Calculated properties

When Au3InSb (space group Cmcm) is calculated with DFT-r2SCAN, the Fermi-level density of states is 0.28 per eV per atom.
We ran DFT-r2SCAN on Pd2ZrGe (space group Cmcm) and found that its Fermi-level density of states is 0.61 per eV per atom.
We ran DFT-r2SCAN on Zn7NiSr2 (space group P-4m2) and found that its Fermi-level density of states is 0.53 per eV per atom.
We ran r2SCAN+rVV10 on Cr4InCuTe8 (space group F-43m) and found that its Fermi-level density of states is 0.058 per eV per atom.
We ran DFT-r2SCAN on InPdTi4 (space group P4/mmm) and found that its Fermi-level density of states is 0.61 per eV per atom.
When Zn4PdLa2Ge3 (space group P-4m2) is calculated with DFT-r2SCAN, the Fermi-level density of states is 0.37 per eV per atom.
When V3Pd2TeS6 (space group P-62m) is calculated with DFT-r2SCAN, the Fermi-level density of states is 0.50 per eV per atom.
We ran r2SCAN+rVV10 on RhTl2Br6 (space group Fm-3m) and found that its Fermi-level density of states is 0.77 per eV per atom.
When GaZn4Au3Sr2 (space group P-4m2) is calculated with DFT-r2SCAN, the Fermi-level density of states is 0.45 per eV per atom.
We ran DFT-r2SCAN on Pt3VY2Si4 (space group P-4m2) and found that its Fermi-level density of states is 0.22 per eV per atom.
We ran DFT-r2SCAN on CuNb2Te4 (space group C2/m) and found that its Fermi-level density of states is 0.48 per eV per atom.
We ran DFT-r2SCAN on NaGeTeO5 (space group C2/c) and found that its Fermi-level density of states is 0.071 per eV per atom.
We ran DFT-r2SCAN on InZn6Ag (space group Pmm2) and found that its Fermi-level density of states is 0.25 per eV per atom.
When IrCrV2N (space group P4/mmm) is calculated with DFT-r2SCAN, the Fermi-level density of states is 0.61 per eV per atom.
When Ba6Au5Sn (space group Immm) is calculated with DFT-r2SCAN, the Fermi-level density of states is 0.75 per eV per atom.
We ran r2SCAN+rVV10 on CaLa2InO (space group P4/mmm) and found that its Fermi-level density of states is 0.47 per eV per atom.
When Mg5EuAs4 (space group P-3m1) is calculated with DFT-r2SCAN, the Fermi-level density of states is 0.068 per eV per atom.
We ran DFT-r2SCAN on In2ZnPd5 (space group Pbam) and found that its Fermi-level density of states is 0.22 per eV per atom.
When InCuY4 (space group P21/m) is calculated with DFT-r2SCAN, the Fermi-level density of states is 0.66 per eV per atom.
When Al2Pd9Mn (space group P4/mmm) is calculated with DFT-r2SCAN, the Fermi-level density of states is 0.78 per eV per atom.
We ran r2SCAN+rVV10 on PtNiTe4 (space group P2/m) and found that its Fermi-level density of states is 0.48 per eV per atom.
We ran r2SCAN+rVV10 on ScCuRbSe3 (space group P21/m) and found that its Fermi-level density of states is 0.44 per eV per atom.
We ran DFT-r2SCAN on SnAu6Pd12 (space group R-3) and found that its Fermi-level density of states is 0.57 per eV per atom.
When CeBC (space group P212121) is calculated with DFT-r2SCAN, the Fermi-level density of states is 0.61 per eV per atom.